First-principles data

formula, space group, case, functional, remark, "energy of CH4's fragments side by side by a learned potential, which relaxed the structures [eV]"
ZnPtLa, "Pnma, #62", (210)-oriented surface, "PET-MAD, on structures that it relaxed and DFT didn't", "on (210), nearest to La and Pt", 0.01